[HSE06] Ge8S3Se3Sn2Te4 (Amm2): computed bandgap = 0.54 eV
[HSE06] Mg3Rh2Zn4 (C2/m): mean density of states in a window of roughly ±0.2 eV centred on E_F = 0.273 states/eV per atom
[r2SCAN] rock salt SSr (Fm-3m), V_Sr (q = 0), 32-atom supercell (remark: doubtful: the moment doesn't fit the electron count, so bands are partly filled on this k-mesh): computed largest energy gap near the Fermi level = 3.037 eV, computed highest occupied to lowest unoccupied eigenvalue gap = 0.000 eV; vs expt.: undoped SSr (rock salt, Fm-3m): band gap = 4.3 eV (indirect)
[LDA+U] FeNb2O6 (C2/m), (001) surface, 17.9 Å film: conduction band minimum below the vacuum level = 3.24 eV
[PBEsol] BaFeSi3 (I4mm): V/N = 17.8 Å³/atom
[HSE06] AsB10N8P (C222): heat of formation = -0.72 eV per atom
[r²SCAN+D3(BJ)-ATM] O6TiZr2 (P42/mnm), (100) slab, 4.8-Å-thick slab: conduction band minimum below the vacuum level = 3.79 eV
[LDA] CoNi2, (0001) surface slab, film thickness ~12 Å, {111}-oriented with respect to the parent cubic axes, Pt in place of the outermost Ni: mean density of states in a window of roughly ±0.2 eV centred on E_F = 1.143 states/eV per atom, spin polarization near the Fermi level = -69.61 %, highest spin moment of any atom = 1.801 μB
[r2SCAN] thiospinel MnS4Sc2, V_S (q = 0), 28-atom cell, μ_i = μ_i(pure element) (remark: not the ground state): formation energy = 4.95 eV
[r2SCAN] Co4FeNi4 (I4/mmm), (001) slab, 3.5-Å-thick slab: highest spin moment of any atom = 3.291 μB
[optPBE-vdW] ordered ZrS1.5Se0.5, isolated sheet: ionization potential = 6.33 eV
[TM] Zr4Ag (I4/m), (110) surface, 15.1 Å film (remark: doubtful: it includes the strain energy of another functional's geometry): surface energy γ = 2.46 J/m2
[r2SCAN] As2Mg2Pt5 (P4/mmm): computed bandgap = 0.00 eV
[TM] Ni5AuAgIn5 (Cm), Pt substituting for Ni (site 1 of 3), 1 in 15 (remark: doubtful: it includes the strain energy of another functional's geometry): ΔE_sub = -0.50 eV
[optB88-vdW] CGeSi8 (R3m), (11-20) slab, 5.6-Å-thick slab: WF = 4.98 eV
[r2SCAN] Al8CuRu3 (Immm), (010) slab, 8.3-Å-thick slab (remark: doubtful): WF = 3.25 eV